Within transition-state theory on r2SCAN+rVV10, the reaction MoCl5 → MoCl4* + Cl* at a full inhibitor layer of isopropanol (bound by iPrOH + OH* → C3H7O* + H2O; 3.6 per nm²), less one molecule per cell, on amorphous Al2O3 with 7.2 OH per nm² (1.11 nm² cell, gas at 10 Pa) (remark: not checked against measurements; a product has no bond to the surface, and might desorb; a surface atom is drawn up, over an unknown barrier; from a constrained structure, not a true saddle; one patch of a glass that a learned potential made; other bonds change too; the product can fall back, so it assumes a further step that takes 1 s; the slab has a lower form; with estimated vibrations) is found to have a log10 of the net turnover frequency in s⁻¹ at 250 °C, neglecting competing reactions of 3.0, a log10 of the net turnover frequency in s⁻¹ at 400 °C, neglecting competing reactions of -0.8 and a log10 of the net turnover frequency in s⁻¹ at 550 °C, neglecting competing reactions of -3.1.

Within r2SCAN+rVV10, CH<sub>4</sub>/Cu(100), clean surface (undissociated, 0.99 molecules/nm²) is found to have a Bader net charge on the adsorbed molecule or its fragments of -0.02 e and a Δφ upon adsorption of -0.14 eV.